crystal; functional; remark; calculated VBM-to-CBM gap of the slab [eV]
amorphous SiO2/largely crystalline HfO2 with a mixed oxide layer of 75% Sc and 25% Ge; r2SCAN with HSE06's opening; a learned potential made the glass; 4.961
amorphous SiO2/largely crystalline HfO2 with a mixed oxide layer of 50% Be and 50% P at 3.6×10¹⁴ cations/cm²; r2SCAN with HSE06's opening; "a learned potential made the glass; this method failed its lab check"; 4.898
amorphous SiO2/largely crystalline HfO2 with a mixed oxide layer of 50% Al and 50% P; r2SCAN with HSE06's opening; a learned potential made the glass; 4.778
amorphous SiO2/largely crystalline HfO2 with a mixed oxide layer of 50% La and 50% W at 10.9×10¹⁴ cations/cm²; r2SCAN with HSE06's opening; "a learned potential made the glass; this method failed its lab check"; 3.974
amorphous SiO2/largely crystalline HfO2 with an oxide layer of 75% B and 25% Ti; r2SCAN with HSE06's opening; a learned potential made the glass; 4.435
amorphous SiO2/largely crystalline HfO2 with a mixed oxide layer of 75% Zr and 25% Gd; r2SCAN with HSE06's opening; "a learned potential made the glass; 4f levels left out"; 5.015
amorphous SiO2/largely crystalline HfO2 with a mixed oxide layer of 50% Ag and 50% Sr at 10.9×10¹⁴ cations/cm²; r2SCAN with HSE06's opening; "a learned potential made the glass; this method failed its lab check"; 3.206
amorphous SiO2/largely crystalline HfO2 with a mixed oxide layer of 75% B and 25% Lu; r2SCAN with HSE06's opening; a learned potential made the glass; 4.884
amorphous SiO2/largely crystalline HfO2 with a mixed oxide layer of 50% La and 50% Nb; r2SCAN with HSE06's opening; a learned potential made the glass; 4.476
amorphous SiO2/largely crystalline HfO2 with a mixed oxide layer of 75% Gd and 25% Sr; r2SCAN with HSE06's opening; "a learned potential made the glass; 4f levels left out"; 4.893
amorphous SiO2/largely crystalline HfO2 with an oxide layer of 50% La and 50% Zr, at 3.6×10¹⁴ cations/cm²; r2SCAN with HSE06's opening; "a learned potential made the glass; this method failed its lab check"; 5.043
amorphous SiO2/largely crystalline HfO2 with a mixed oxide layer of 75% Ge and 25% Po; r2SCAN with HSE06's opening; a learned potential made the glass; 4.006
amorphous SiO2/largely crystalline HfO2 with a mixed oxide layer of 50% Tb and 50% Ti; r2SCAN with HSE06's opening; "a learned potential made the glass; 4f levels left out"; 4.400
amorphous SiO2/largely crystalline HfO2 with a mixed oxide layer of 75% P and 25% Sr; r2SCAN with HSE06's opening; a learned potential made the glass; 4.726
amorphous SiO2/largely crystalline HfO2 with a mixed oxide layer of 75% Ta and 25% Li; r2SCAN with HSE06's opening; a learned potential made the glass; 4.621
amorphous SiO2/largely crystalline HfO2 with a mixed oxide layer of 50% Mg and 50% Sc at 10.9×10¹⁴ cations/cm²; r2SCAN with HSE06's opening; "a learned potential made the glass; this method failed its lab check"; 5.029
amorphous SiO2/largely crystalline HfO2 with a mixed oxide layer of 50% Li and 50% Sr; r2SCAN with HSE06's opening; a learned potential made the glass; 4.855
amorphous SiO2/largely crystalline HfO2 with a mixed oxide layer of 75% Li and 25% Pb; r2SCAN with HSE06's opening; a learned potential made the glass; 4.590
amorphous SiO2/largely crystalline HfO2 with an oxide layer of 50% Be and 50% C, at 3.6×10¹⁴ cations/cm²; r2SCAN with HSE06's opening; "a learned potential made the glass; this method failed its lab check"; 4.815
amorphous SiO2/largely crystalline HfO2 with a mixed oxide layer of 75% Te and 25% Zr; r2SCAN with HSE06's opening; a learned potential made the glass; 4.146
amorphous SiO2/largely crystalline HfO2 with an oxide layer of 75% Zr and 25% Ca; r2SCAN with HSE06's opening; a learned potential made the glass; 5.020
amorphous SiO2/largely crystalline HfO2 with a mixed oxide layer of 50% Nd and 50% P; r2SCAN with HSE06's opening; "a learned potential made the glass; 4f levels left out"; 4.977
amorphous SiO2/largely crystalline HfO2 with a mixed oxide layer of 75% Po and 25% Ra; r2SCAN with HSE06's opening; a learned potential made the glass; 3.503
amorphous SiO2/largely crystalline HfO2 with an oxide layer of 50% Rb and 50% Sr, at 10.9×10¹⁴ cations/cm²; r2SCAN with HSE06's opening; "a learned potential made the glass; this method failed its lab check"; 3.769
amorphous SiO2/largely crystalline HfO2 with a mixed oxide layer of 50% Lu and 50% Pm; r2SCAN with HSE06's opening; "a learned potential made the glass; 4f levels left out"; 4.921
amorphous SiO2/largely crystalline HfO2 with a layer of Th oxide; r2SCAN with HSE06's opening; a learned potential made the glass; 5.085
amorphous SiO2/largely crystalline HfO2 with a mixed oxide layer of 50% Sr and 50% Ta; r2SCAN with HSE06's opening; a learned potential made the glass; 4.850
amorphous SiO2/largely crystalline HfO2 with a mixed oxide layer of 75% Ga and 25% Sn; r2SCAN with HSE06's opening; a learned potential made the glass; 4.174
amorphous SiO2/largely crystalline HfO2 with a mixed oxide layer of 75% Be and 25% Th; r2SCAN with HSE06's opening; a learned potential made the glass; 5.029
amorphous SiO2/largely crystalline HfO2 with a layer of In oxide; r2SCAN with HSE06's opening; a learned potential made the glass; 3.833
a-SiO2/largely crystalline HfO2 with a dipole layer of Ta oxide dosed at 10.9×10¹⁴ cations cm⁻²; r2SCAN with HSE06's opening; "a learned potential made the glass; this method failed its lab check"; 4.536
amorphous SiO2/largely crystalline HfO2 with a mixed oxide layer of 75% Nd and 25% Sr; r2SCAN with HSE06's opening; "a learned potential made the glass; 4f levels left out"; 4.831